First-principles data

ωB97M-V//ωB97X-D3(BJ) gives the reactant complex of the gas-phase oxidative addition RhCp + HBr → RhHCpBr (triplet) (remark: not checked against measurements) an enthalpy at 298 K relative to the separated reactants of -54.7 kJ/mol.
ωB97M-V//ωB97X-D3(BJ) gives the exit-channel complex of the gas-phase BBr3 + Al(C2H5)3 → BBr2CH2CH3 + Al(C2H5)2Br ligand exchange (singlet) (remark: not checked against measurements) an enthalpy at 298 K relative to the separated reactants of -191.5 kJ/mol.
r²SCAN-D4//ωB97X-D3(BJ) predicts that the gas-phase TiHCl3···AlH3 adduct formed prior to ligand exchange to TiH2Cl2 and AlH2Cl (singlet) (remark: not checked against measurements) has an enthalpy at 298 K relative to the separated reactants of -135.7 kJ/mol.
PBE0-D3(BJ)//ωB97X-D3(BJ) gives an intermediate in the gas-phase exchange of ligands between NiCl2 and In(CH3)3 to give Ni(CH3)Cl and In(CH3)2Cl (triplet, with both the old and the new bonds) (remark: not checked against measurements) an enthalpy at 298 K relative to the separated reactants of -111.9 kJ/mol.
ωB97M-V//ωB97X-D3(BJ) predicts that the reactant complex of the gas-phase ligand exchange PtH(CH3)2Cp + BH3 → PtH2(CH3)Cp + BH2CH3 (singlet) (remark: not checked against measurements) has an enthalpy at 298 K relative to the separated reactants of -37.5 kJ/mol.
ωB97M-V//ωB97X-D3(BJ) gives the reactant complex of the gas-phase insertion Ti(CH3)Cl3 + SiCl2 → Ti(SiCl3)(CH3)Cl2 (singlet) (remark: not checked against measurements) an enthalpy at 298 K relative to the separated reactants of -28.5 kJ/mol.
ωB97M-V//ωB97X-D3(BJ) gives the product complex of the gas-phase protolysis Ru(acac)3 + HI → Ru(acac)2I + Hacac (doublet; Hacac: acetylacetone (enol), acac: acetylacetonate) (remark: not checked against measurements) an enthalpy at 298 K relative to the separated reactants of -53.3 kJ/mol.
PBE0-D3(BJ)//ωB97X-D3(BJ) predicts that the gas-phase Ga(C2H5)2(CH3)···Al(CH3)3 adduct formed prior to ligand exchange to Ga(C2H5)(CH3)2 and Al(C2H5)(CH3)2 (singlet) (remark: not checked against measurements) has an enthalpy at 298 K relative to the separated reactants of -69.3 kJ/mol.